compound, symmetry, system, functional, remark, result
V_O defect in amorphous InGaZnO4, -, "sample #6, 168 atoms", HISS, a learned potential made the glass; not checked against measurements, "(+2/0) charge transition level below the conduction band minimum, between the most stable site of each charge state 0.05 eV"
gaseous CrOCl3, -, name: trichlorooxochromium, ωB97M-V//ωB97X-D3(BJ), -, "E(cation, optimized) − E(cation, neutral geometry) -0.33 eV; energy of the optimised anion relative to the vertically formed anion -0.48 eV"
iridium (211) substrate carrying an adsorbed layer of atomic boron, -, cell cross-section 1.09 nm^2, r²SCAN+rVV10//rev-vdW-DF2, at best metastable in rev-vdW-DF2; lies above a mixture of thinner and denser layers in rev-vdW-DF2, "average formation energy per adsorbate at a coverage of 7.3 nm⁻², relative to gas-phase BH3 and H2 -1.74 eV"
ZrO2, P42/nmc, "Mg interstitial defect, chemical potentials referenced to the elemental phases", r²SCAN with HSE06 band edges, a lower state may be missing; not checked against measurements, "defect formation energy at mid-gap -0.49 eV; energetically most favorable charge state, Fermi level halfway between VBM and CBM 2 e"
dissociation of Ta(NH)Br3* into TaNBr3* and H* on N-terminated ε-TaN(10-11), -, -, harmonic transition-state theory on r²SCAN+rVV10//rev-vdW-DF2, the same calculation in rev-vdW-DF2 missed its lab check on barriers, "log10 of the forward rate constant in s⁻¹ at 200 °C 8.2; log10 of the forward rate constant in s⁻¹ at 300 °C 9.1; log10 of the forward rate constant in s⁻¹ at 400 °C 9.7; log10 of the reverse rate coefficient in s⁻¹ per surface site at 300 °C, for unit coverages of the reacting species -2.3"
α-quartz SiO2, P3221, "P on Si's site next to interstitial O, in its lowest form at each charge", HSE06 hybrid DFT, not checked against measurements, "relaxation volume (charge state -1, electron reservoir at the VBM) 14.2 Å3; defect relaxation volume in charge state -1 at EF = E_CBM -2.6 Å3; linear strain dependence of the formation energy under in-plane biaxial tension on (001), defect charge -1, Fermi level pinned at the valence band edge -117 meV/%; strain derivative of the defect formation energy for uniaxial stress along [100] (tensile strain positive), charge state -1, EF at the VBM, minimum over defect orientations -63 meV/%; strain coefficient of the formation energy (tension positive) for uniaxial loading along [100] with free lateral relaxation, most positive over orientations, charge -1, Fermi level at EV -51 meV/%"
amorphous In-Ga-Zn-O (In:Ga:Zn = 1:3:6), -, "O atom (neighbours Ga at 1.90 Å (which has 4 O), Zn at 1.99 Å (4 O), Zn at 2.02 Å (4 O), Zn at 2.10 Å (5 O)), no defects, quench #4, broadening = 1 eV, energy calibrated to expt. ZnO peak", r²SCAN with half a core hole, such values missed their lab check; a learned potential made the glass, O K-edge XANES onset energy at σ = 0.25 Mb 532.19 eV; absorption-weighted mean photon energy ⟨E⟩ at the O K edge from 528 to 548 eV 539.05 eV; position of the 1st of 2 absorption peaks at the O K edge 535.6 eV; O K-edge absorption peak energy (2nd of 2 peaks) 538.2 eV
α-Al2O3, -, "N interstitial defect, energetically preferred configuration in each charge state", HSE06 hybrid DFT, the same atoms are lower as another defect; a doubtful state; not checked against measurements, "lowest diagonal component of the elastic dipole tensor in its principal axes, for charge state -3 and a Fermi level at the valence band edge (positive if it swells the crystal) 8.4 eV; elastic dipole tensor, middle principal component, q = -3, EF at VBM, positive if the defect expands the lattice 38.7 eV; largest principal value of the elastic dipole tensor in charge state -3 with the Fermi level at the VBM (positive for lattice expansion) 42.9 eV"
MoSi2, I4/mmm, "hydrogen atoms inserted at random interstitial positions, N_defects/N_sites = 12.2/100, static ions, directional average", r²SCAN + Kubo-Greenwood on PBEsol geometries, "not checked against measurements; may be somewhat high, as the method gives the perfect crystal a resistivity too; the host has few or slow carriers, so it may be off severalfold", electrical resistivity in the T → 0 limit 15.4 μΩ-cm; concentration-normalised residual resistivity of the defects 1.3 μΩ cm per % of sites
dissociation of adsorbed Al(CH3)3Br into adsorbed Al(CH3)3 and an adsorbed Br atom on Al-terminated γ-TiAl(110), -, -, rev-vdW-DF2, "this method missed its lab check; only an estimate, as no saddle converged", activation energy from the adsorbed reactant 0.37 eV
amorphous In-Ga-Zn oxide (In:Ga:Zn = 4:1:1), -, "Zn atom (bonded to 4 O; 2.44 Å from the defect) at an O vacancy holding two H (charge +2; as one H on metal and a hydroxyl; the missing O was bonded to 3 In and 1 Zn; nearest metals Zn at 1.9 Å, In at 2.1 Å, In at 2.2 Å, In at 2.4 Å and In at 3.6 Å)", LAK on r²SCAN geometries, such values missed their lab check; a learned potential made the glass, ⁶⁷Zn C_Q -18.5 MHz
GaN, -, "Si substitutional on Ga paired with a vacancy on the N sublattice, total magnetic moment 1 μB for q = +3 and 0 μB for q = +2, metastable configuration at q = +3", HSE06 hybrid DFT, one charge is never the lowest (negative U); the pair isn't bound at some charges; such energies were too low in their lab check, "vertical transition energy for radiative electron capture, initial charge state +3 2.16 eV; vertical optical ionization energy, hole to the valence band, initial charge state +3 1.06 eV"
"oxygen interstitial defect in a-In-Zn-O, In/Zn = 1/5", -, "at a site where it rests at charge 0 as a peroxide ion, with O bonded to In at 2.16 Å, In at 2.21 Å, and O bonded to Zn at 1.97 Å, Zn at 2.00 Å, Fermi level at the conduction band minimum, against ½O2", HSE06 (relaxed in HSE06), "a learned potential made the glass; not checked against measurements, and a related check on crystals missed; one site in one model", formation energy in charge state 0 0.66 eV; formation energy in charge state -2 -0.93 eV
amorphous In-Ga-Zn-O (In:Ga:Zn = 2:2:1), -, "O atom (bonded to 3 In and 1 Zn; 2.64 Å from the defect) at interstitial H (charge -1; as H on metal; nearest metals Zn at 1.6 Å, In at 2.1 Å, Ga at 2.7 Å, In at 2.8 Å and In at 3.3 Å)", r2SCAN meta-GGA, such values missed their lab check; a learned potential made the glass; usually not the lowest form at this charge; includes a lasting rearrangement of the glass, ¹⁷O QCC (C_Q) -2.52 MHz; EFG tensor asymmetry 0.47
Cl⁺ fragment ion production via e⁻ + SiOCl(OH) → SiO(OH) + Cl⁺ + 2e⁻ in the gas phase, -, -, PBE0-D3(BJ)//ωB97X-D3(BJ), not checked against measurements, 0 K thermochemical threshold energy 17.39 eV
"bare Si0.5Ge0.5(001)-2×1 surface, epitaxially strained to silicon (−2.0%)", -, "reaction PH3(g) → PH2* + H* (dissociative adsorption) at the two atoms of one dimer (bare Ge and bare Ge), periodic surface cell, 2.36 nm²", HSE06-D3(BJ)//r²SCAN+rVV10, r2SCAN+rVV10 missed its lab check on barriers; one random arrangement of the alloy; the adsorbed state is at another site, forward reaction barrier from the adsorbed state 1.36 eV
amorphous ternary oxide containing indium and gallium in a mole ratio of 1 to 1, -, "O atom (neighbours In at 2.11 Å (which has 4 O), In at 2.11 Å (6 O), In at 2.12 Å (6 O); 2.83 Å from the defect) at an O vacancy holding one H (charge -1; as H on metal; the missing O was bonded to 2 In and 1 Ga; nearest metals In at 1.8 Å, In at 2.1 Å, Ga at 2.1 Å, In at 3.7 Å and Ga at 3.7 Å)", r²SCAN ΔSCF, "not checked against measurements; a learned potential made the glass; metals trap two of the electrons, and in HSE06 such forms are almost never as stable as charge +1; without the cell's charged background, about 0.2 eV higher per unit of positive charge", O 1s BE shift vs. mean O BE of the defect-free film -0.91 eV
gaseous Mn(CO)3, -, name: tricarbonylmanganese, PBE0-D3(BJ)//ωB97X-D3(BJ), not checked against measurements, vertical IE 7.09 eV; vertical electron affinity (VEA) 1.10 eV
a-HfO2 (6.7 OH/nm²), -, "reaction O-H* + HfCp(NMe2)3 → O-Hf(C5H5)(NMe2)2* + HNMe2 (HfCp(NMe2)3 = (cyclopentadienyl)tris(dimethylamido)hafnium) at a full inhibitor layer of iodoethane (bound by EtI → C2H5* + I*; 1.7 per nm²), simulation cell cross-section 1.19 nm²", rev-vdW-DF2//r²SCAN+rVV10, not checked against measurements; a spectator ligand has slipped on or left its metal; one patch of a glass that a learned potential made, reaction energy from the separated reactants to the adsorbed products -0.87 eV
gaseous AsH2Br, -, name: bromoarsine, ωB97M-V//ωB97X-D3(BJ), -, As 4p character of the excess-electron orbital in the relaxed anion 67 %; Br 4p character of the excess-electron orbital in the relaxed anion 29 %; root-mean-square orbital radius r_rms of the excess electron (relaxed anion) 2.2 Å
N in place of O at the 180° domain wall on (100) in tetragonal PbTiO3, -, "with a and b clamped to SrTiO3, charge -1, defect at (0, 0.5, 0.5) of the non-polar parent's cell, one defect per 65 Å² of wall", r²SCAN+rVV10, -, distance from N to its nearest bonded neighbour at the lowest-energy domain-wall site 1.92 Å; q_Bader(N) at the most stable domain-wall site -1.48 e; min. N bond length (preferred domain) 1.92 Å; Bader partial charge of the nitrogen atom in its preferred domain -1.49 e
"bare, unpassivated (110) RuAl", -, "Si atom (in C6H18N3Si; bonded to 3 N, and to Ru of the surface) of reacted SiH(NMe2)3 (split into C6H18N3Si (on Ru) and H (on Ru)), surface coverage 1.00 nm⁻²", r²SCAN on r²SCAN+rVV10 geometries, other products may be lower, ground-state partial charge on Si from Bader analysis 2.33 e; q_Bader(Si) with the core hole (hole charge included) 1.84 e; Bader electron gain ΔN of the adsorbate in response to core ionization (overestimates the transferred charge) 1.10
fourth transition state in the aqueous cleavage of the Si-N bond of Si(OH)3-NH2 (a cluster model of silicon nitride) by F⁻, -, "4 further explicit waters, etchant at 1 mol/L, associative path; at this point: Si-N breaks", ωB97M-V/SMD//B3LYP-D4, -, Wiberg bond index of the Si–N bond to the leaving group 0.20; IAO partial charge of the central Si 1.89 e; IAO partial charge of the leaving nitrogen atom -0.81 e
Ta, Im-3m, [210] tensile deformation with full transverse and shear relaxation, RPBE, not checked against measurements, engineering strain corresponding to the ideal tensile strength 17.5 %